First-principles data

When the gas-phase ion-pair formation e⁻ + InCl2(OMe) → InCl(OMe)⁺ + Cl⁻ + e⁻ is calculated with r²SCAN-D4//ωB97X-D3(BJ) (remark: not checked against measurements), the thermochemical onset at 0 K is 7.92 eV. When Mg substituting for Al at the (101)[010] symmetric tilt grain boundary in θ-CuAl2 (1.08 solute atoms per nm²) is calculated with RPBE (remark: not checked against measurements; a lower structure of the clean boundary exists), the most-stable-site segregation energy, bulk CuAl2 same-site reference, negative when bound is -0.28 eV. When AlMe2Cl adsorbed on bare monoclinic ZrO2(-111) (undissociated, 0.75 molecules/nm²) is calculated with ωB97M-V//r²SCAN+rVV10 (remark: not checked against measurements; counts from the monomer, though the vapour can be largely dimers), the binding energy to the surface (negative if bound) is -2.92 eV. We ran HSE06 ΔSCF on r²SCAN+rVV10 geometries on a C atom (in C6H10; bonded to 2 H and 2 C; one of 2 alike) of reacted 3-hexyne (inserted into a surface Si-N bond) on amorphous Si3N4 with 4.3 NH2 and 4.3 NH per nm² (coverage 0.86 per nm²) (remark: its lab check passed, but had no case like this; one small patch, and a learned potential made the glass; the surface is metastable, as it has a lower form; other products may be lower) and found that its binding energy E_b of the carbon 1s level with respect to the vacuum level of the surface without adsorbates (calibrated to one measured line) is 289.08 eV. When the reaction [Cu(C3H4N2)(H2O)2]⁺ + C3H4N2 ⇌ [Cu(C3H4N2)2]⁺ + 2 H2O in water (ligand, in any protonation state: imidazole) is calculated with r²SCAN-D4/SMD//B3LYP-D4 with 12 explicit outer waters (remark: the same calculation in ωB97M-V/SMD missed its lab check; the method's mean absolute error on like measurements is 1.9 log units; a structure keeps a stray imaginary mode), the log K for binding at 25 °C is 5.6. When ZnO:Nb (P63mc, [Nb] = 1.2×10²¹ cm⁻³, 2.78% of Zn sites) (periodic array of neutral dopants, at the undoped r2SCAN lattice, site symmetry m, no spin-orbit coupling) is calculated with TASK on r²SCAN geometries (remark: not checked against measurements; another form is close in energy, and other methods may prefer it), the Fermi-surface spectral weight of the unfolded band is 82 %, the Nb character of the band at the Fermi surface is 10 % and the fraction of the band on the replaced host atom prior to doping, at the Fermi surface is 1.2 %. We ran r²SCAN + dilute-defect thermodynamics with r²SCAN vibrations on the vanadium self-interstitial in Al3V (I4/mmm, tetragonal) (V-V dumbbell sharing an V lattice site, lowest-energy variant found, D0_22 structure type) (remark: not checked against measurements; uses lower magnetic states in which it wasn't relaxed) and found that its log₁₀ of the thermal-equilibrium defect concentration per lattice site at 400 °C at exact stoichiometry is -36.1, its log10 of the equilibrium defect site fraction (per lattice site) at 400 °C, 0.2 at.% Al excess is -43.2 and its log10 of the equilibrium defect site fraction (per lattice site) at 400 °C, 0.2 at.% V excess is -30.8. When the gas-phase dissociative ionization e⁻ + CH2FI → CH2I⁺ + F + 2 e⁻ is calculated with CCSD(T)//ωB97X-D3(BJ), the thermochemical onset at 0 K is 12.82 eV. We ran r²SCAN+rVV10 on hydroxylated wurtzite ZnO(0001) with 5.6 bridging OH per nm², in which 0.9 OH per nm² have been swapped for Br (in-plane supercell area: 1.08 nm2) (remark: a rebuilt layer, which a real surface needn't reach; the polar slab has an unscreened field) and found that its number of severed backbonds in the slab cell is 2. When monoclinic (P21/c) Hf0.5Zr0.5O2 with Ti on 6.25% of the cation sites (clamped to the polar phase's (111) plane at -2% biaxial strain, in its own lowest orientation, one quasi-random Hf15Zr15Ti2O64 cell) is calculated with r2SCAN (remark: not checked against measurements; the monoclinic phase is strongly distorted), the energy relative to the polar orthorhombic Pca2_1 film is -21.8 meV per formula unit. We ran RPBE on rescaled r²SCAN geometries on a free-standing (110) nanofilm (thickness 1.81 nm) of MoSi2 (I4/mmm, tetragonal) (8-atomic-layer film with current flowing along [1-1-1] at 300 K) (remark: not checked against measurements) and found that its Sharvin conductance per width G_Sh/W at a Fermi-level offset of -0.2 eV is 5.71 G₀/nm, its Sharvin conductance per width G_Sh/W at a Fermi-level offset of -0.1 eV is 4.77 G₀/nm, its Sharvin conductance per width G_Sh/W at a Fermi-level offset of +0.1 eV is 7.12 G₀/nm and its Sharvin conductance per width G_Sh/W at a Fermi-level offset of +0.2 eV is 6.99 G₀/nm. We ran r2SCAN on interstitial Cu in zinc-blende InP (F-43m) (in the lowest form on its migration path) (remark: this method missed its lab check) and found that its relaxation volume in charge state +1 with the Fermi level at the valence band maximum is 9.1 Å³ and its relaxation volume (charge state +1, electron reservoir at the CBM) is 22.8 Å³. When an isolated Cd⁰–W⁰ atom pair (collision treated classically, repulsive wall only, lowest state found, as a function of relative translational energy) is calculated with scalar-relativistic CCSD(T) (remark: not checked against measurements), the transport cross section at 100 eV is 5.39 Å² and the transport cross section at 300 eV is 3.46 Å². When the fcc Rh(111) / 7.1 Si atoms per nm² / fcc Rh(111) junction (listed from the bottom up, close-packed rows parallel, the two leads aligned) is calculated with LAK + Landauer transport (remark: the same calculation in r2SCAN missed its lab check on sharp joins of pure metals; an idealized interface), the specific resistance is 0.496 fΩ m², the mean reflection coefficient for electrons is 52.4 % and the G/A (Landauer) is 1.056 ×10¹⁵ S/m². We ran scalar-relativistic r²SCAN on an isolated pair of neutral F and Ni atoms (lowest electronic state found) and found that its energy spacing of the two most stable electronic configurations identified at an interatomic distance of 1.1 Å is 0.48 eV, its energy spacing of the two most stable electronic configurations identified at an interatomic distance of 1.2 Å is 0.47 eV, its energy spacing of the two most stable electronic configurations identified at an interatomic distance of 1.3 Å is 0.42 eV, its energy spacing of the two most stable electronic configurations identified at an interatomic distance of 1.4 Å is 0.36 eV and its energy spacing of the two most stable electronic configurations identified at an interatomic distance of 1.5 Å is 0.20 eV. When the aqueous cleavage of the Si-N bond of Si(OH)3-NHSiH3 (a cluster model of silicon nitride) by NH2OH (by its O) (3 additional explicit water molecules, 1 M etchant, associative mechanism) is calculated with LC-ωPBE-D3(BJ)/SMD//B3LYP-D4 (remark: this method missed its lab check), the Gibbs free energy change from the separated reactants to the product complex at 25 °C is 3.8 kJ/mol. When the gas-phase dissociative ionization e⁻ + RhCp(OH2) → RhCp + H2O⁺ + 2 e⁻ is calculated with ωB97M-V//ωB97X-D3(BJ) (remark: not checked against measurements), the thermochemical onset at 0 K is 13.01 eV. We ran PBE0-D3(BJ)//ωB97X-D3(BJ) on the gas-phase dissociative electron attachment e⁻ + tBuBr → CH3CBr(CH2)CH3⁻ (as loosely held pieces) + H (parent molecule: tert-butyl bromide) (remark: not checked against measurements) and found that its thermochemical onset at 0 K is 0.92 eV. When NH3 adsorbed on Al/Ni-terminated NiAl(110) (periodic surface cell of 0.94 square nanometres) is calculated with harmonic free energies on r²SCAN+rVV10//rev-vdW-DF2 (remark: not checked against measurements; rough, and ignores reactions), the equilibrium θ under NH3 (10 Pa, 200 °C) is 0.0 per nm², the equilibrium θ under NH3 (10 Pa, 300 °C) is 0.0 per nm² and the equilibrium θ under NH3 (10 Pa, 400 °C) is 0.0 per nm². We ran r2SCAN on substitutional S on the Ni site at the NiAl(110)/Ru(0001) coincidence interface (one solute per 0.93 nm² of interface, lattice-matched at 8:15 surface cells with a 30° twist, mismatch strain of -0.2% and -2.2% taken up by Ru) (remark: not checked against measurements; an idealized interface, with no sites tried inside the Ru; the conductor would break within itself first) and found that its free-surface segregation energy from a substitutional site in bulk NiAl (negative if bound) (solute on the Ru fracture surface) is -4.19 eV. When the reaction SiHBr* → SiH* + Br* on Mo(111) is calculated with harmonic transition-state theory on optB88-vdW//rev-vdW-DF2 (remark: the same calculation in rev-vdW-DF2 missed its lab check on barriers; no saddle, as the path falls straight to the products; a reactant or product has no intact minimum; further bonds break past the saddle), the log10 of the reverse reaction rate per site in s⁻¹ at unit coverages and 300 °C is -6.0. We ran r²SCAN on r²SCAN+rVV10 geometries on the reaction P-O + HF → P-F + H-O of one molecule with one P-O bond in P2O5-SiO2 glass with an atomic ratio Si:P of 8:1 (model composition Si32P4O74) (one representative bond, r = 1.56 Å, attacked atom P (neighbors O ×4), leaving atom O (neighbors P ×1, Si ×1, bond angle 143°)) (remark: barely checked against measurements; the glass is a bond-switching model; other bonds change too; probably about 0.2 eV too low, to judge by coupled cluster on molecules; the highest of 3 saddles; the H passes by way of another atom; a higher saddle may lie on the way) and found that its TS energy (relative to the isolated molecule and bare glass) is 1.01 eV and its activation energy relative to the molecule's lowest-energy state next to the bond is 1.51 eV. We ran rev-vdW-DF2 on atomic H adsorbed on Al-terminated RuAl(100) precovered with 7.4 Al per nm² (periodic surface cell of 1.07 square nanometres) and found that its net Bader charge of the adsorbate is -0.85 e, its change in surface work function after adsorption is -0.05 eV and its highest-frequency harmonic mode of the adsorbate is 1081 1/cm. We ran r²SCAN+rVV10 on r²SCAN geometries on one impact of a neutral 8 eV He atom on clean W(100) (incident along the normal, on a line that passes 0.35 Å from W 1.5 Å below the top and 1.87 Å from W 3.1 Å below the top, slab at 0 K, at the moment of the greatest force on the projectile) (remark: not checked against measurements; one trajectory, not a mean) and found that its potential energy U, with U = 0 for the slab at rest and the projectile infinitely far away is 7.09 eV.